optB88-vdW//rev-vdW-DF2 predicts that the HfSi (101) surface (Pnma, #62) (outer planes as cut: Hf/Hf/HfSi/Si at depths of 0.0/0.4/1.5/1.9 Å, axes: 6.9 × 3.8 × 5.2 Å) (remark: not checked against measurements) has a WF of 3.96 eV.

GGA-PBEsol predicts that the (11 -1 1) surface of Rh (Fm-3m) (unreconstructed, vicinal to (100)) (remark: not checked against measurements) has a WF of 5.11 eV.

RPBE//rev-vdW-DF2 gives the Rh2Si (102) surface (Pnma, #62) (outer planes as cut: Rh/Rh/Rh/Rh at depths of 0.0/0.5/0.9/1.1 Å, axes: 5.5 × 3.9 × 7.4 Å) (remark: not checked against measurements) a WF of 4.45 eV.

optB88-vdW//rev-vdW-DF2 gives the ScSi (131) surface (Cmcm, #63) (outer planes as cut: Sc/Sc/Si2/Sc at depths of 0.0/1.4/1.7/2.1 Å, axes: 4.0 × 9.9 × 3.7 Å) (remark: not checked against measurements) a WF of 3.13 eV.

RPBE//rev-vdW-DF2 gives the Ni2Si (102) surface (Pnma, #62) (outer planes as cut: Ni/Ni/Ni2/Ni2 at depths of 0.0/0.5/0.9/1.2 Å, axes: 5.0 × 3.7 × 7.0 Å) (remark: not checked against measurements) a WF of 4.37 eV. In experiments on Ni2Si (Pnma), the work function is 4.94 eV.

RPBE predicts that Cu(110) under 3% of biaxial compression has a WF of 4.12 eV.

r²SCAN+rVV10//rev-vdW-DF2 predicts that the (110) surface of WSi2 (I4/mmm) (axes: 3.2 × 3.2 × 7.9 Å) (remark: not checked against measurements) has a WF of 4.33 eV. In the lab, WSi2 (I4/mmm) shows a work function of 4.7 eV (300 K).

RPBE predicts that one layer of pseudomorphic Ag on Ru(0001) (remark: the added element's arrangement is assumed) has a WF of 4.40 eV.

optB88-vdW//rev-vdW-DF2 predicts that the (100) surface of CuAl (C2/m) (outer planes as cut: Al/Al/Cu/AlCu at depths of 0.0/0.3/0.5/1.5 Å, axes: 12.1 × 4.1 × 6.9 Å) (remark: not checked against measurements) has a WF of 4.44 eV.

r²SCAN+rVV10 on rescaled PBEsol geometries predicts that the (3 2 -1) facet of W (Im-3m, #229) (unreconstructed (110) vicinal) (remark: not checked against measurements) has a WF of 4.54 eV.

RPBE on rescaled PBEsol geometries gives the (2 -1 1) facet of AlNi (Pm-3m, #221) (unreconstructed, vicinal to Al-ended (100), third lowest-energy edge termination in PBEsol at midway chemical potentials, whose least coordinated atom is Al with 4 neighbours, with 1 more Al atom per period than the crystal and its terraces would have) (remark: not checked against measurements) a WF of 4.36 eV.

LDA on rescaled PBEsol geometries predicts that the Al (221) surface (Fm-3m, #225) (unreconstructed (111) vicinal) (remark: not checked against measurements) has a WF of 4.22 eV. When Al (Fm-3m) is measured, the work function is 4.25 eV (clean surface in vacuum).

RPBE predicts that In/Ta(110) surface alloy with 0.25 ML In in the top layer (remark: the added element's arrangement is assumed) has a WF of 4.28 eV.

LDA on rescaled PBEsol geometries gives the Ir (243) surface (Fm-3m, #225) (unreconstructed (111) vicinal) (remark: not checked against measurements) a WF of 5.53 eV. Experimentally, Ir (fcc (A1), Fm-3m) has a work function of 5.4 eV.

r²SCAN+rVV10 on rescaled PBEsol geometries gives the (430) surface of RuAl (Pm-3m) (unreconstructed, vicinal to (110), lowest-energy edge termination in PBEsol at midway chemical potentials, whose least coordinated atom is Al with 8 neighbours, with 0.5 more Al atoms per period than the crystal and its terraces would have) (remark: not checked against measurements) a WF of 4.66 eV.

LDA on rescaled PBEsol geometries gives the (2 1 -1) facet of MoSi2 (C11b structure, unreconstructed, vicinal to (110), lowest-energy edge termination in PBEsol at midway chemical potentials, whose least coordinated atom is Si with 5 neighbours, stoichiometric) (remark: not checked against measurements) a WF of 4.69 eV.